We ran HSE on the Al vacancy neighboring the H interstitial in corundum (Al₂O₃) (charge -1, spin 1/2, about C1 symmetry, nucleus: O with 3 Al at 1.78 to 1.86 Å and 1 H at 2.04 Å, 3.14 Å from the atom with the most spin) and found that its ¹⁷O hyperfine coupling (Axx + Ayy + Azz)/3 is -3.35 MHz, its anisotropic ¹⁷O hyperfine coupling constant b (A∥ = a + 2b) is -2.91 MHz, its ¹⁷O quadrupole coupling constant is -1.80 MHz, its electric field gradient asymmetry parameter is 0.81, its net spin within the atom's Voronoi cell is 0.016 electrons and its l = 0 projected spin population in the atom's PAW sphere is 0.001 electrons.
We ran scalar-relativistic MP2 on an isolated pair of neutral Ti and Bi atoms (lowest electronic state found, classical scattering by the repulsive part of the potential, by centre-of-mass energy) (remark: not checked against measurements) and found that its σMT(E = 100 eV) is 5.06 Å², its σMT(E = 300 eV) is 3.10 Å², its σMT(E = 1000 eV) is 1.66 Å² and its σMT(E = 3000 eV) is 0.878 Å².
When the etch step PF3(g) → F (on 2 Zn) + PF2 (on 1 O and 1 Zn) (PF3 breaking its P-F bond) on clean (10-10) face of ZnO in the wurtzite structure (periodic slab with a lateral area of 1.34 nm²) is calculated with rev-vdW-DF2//r2SCAN+rVV10 (remark: not checked against measurements; the path starts from an adduct; the saddle covers only a later part of the step; the saddle covers only part of the step), the Ea,rev is 0.02 eV.
When RuO4 adsorbed on a full inhibitor layer of pyridine (bound by pyridine → C5H4N* + ½ H2; 4.7 per nm²), less one molecule per cell, on bare Cu(111) (1.48 nm² cell, gas at 10 Pa) is calculated with transition-state theory on r2SCAN+rVV10 (remark: not checked against measurements; with estimated vibrations), the log10(equilibrium coverage) of the molecularly adsorbed species at 250 °C, as a fraction of sites and with reactions neglected is 0.0.
When an O atom (of a hydroxyl; neighbours Zn at 2.01 Å (which has 4 O), In at 2.25 Å (5 O), In at 2.27 Å (6 O); H at 0.989 Å; 0.99 Å from the defect) at interstitial H (charge -1; as a hydroxyl; nearest metals Zn at 2.6 Å, In at 2.7 Å, In at 2.8 Å, In at 3.0 Å and Ga at 3.2 Å) in amorphous In-Ga-Zn oxide (In:Ga:Zn = 2:2:1) is calculated with LAK ΔSCF on r2SCAN geometries (remark: a learned potential made the glass; metals trap two of the electrons, and in HSE06 such forms are almost never as stable as charge +1; includes a lasting rearrangement of the glass; without the cell's charged background, about 0.2 eV higher per unit of positive charge), the oxygen 1s core-level binding energy minus its mean value in the film without defects is 0.94 eV.
We ran r2SCAN + Boltzmann transport on D023 Al3Zr (I4/mmm) (D023 structure) (remark: this method missed its lab check) and found that its EMFP at 295 K, ∥ a (ρλ product / phonon-limited resistivity) is 19.5 nm, its electron mean free path λ along c at 295 K, from the ρλ product and the phonon-limited resistivity is 18.5 nm, its λe along a (current-weighted, T = 295 K) is 20.5 nm and its current-weighted electron mean free path along the c axis at 295 K is 19.7 nm.
We ran GGA-PBEsol on the band of the Si-Cl stretch of Cl bonded to Si (mixed with the motion of the slab's own bonds; one mode per cell) at the reacting site before the step Cl* + H* → HCl(g) (at two bonded surface atoms (Si-Cl and Ge-H)) on otherwise H-covered Si(110) (1.3 nm² cell) (remark: not checked against measurements) and found that its IR intensity per cell with the field normal to the surface is 13 km/mol.
When the reaction CH3CH2CH2* → CH3CHCH2* + H* on Ni(111) is calculated with r2SCAN+rVV10//rev-vdW-DF2 (remark: the same calculation in rev-vdW-DF2 missed its lab check), the ETS − EIS, with the adsorbed reactant as initial state is 0.19 eV.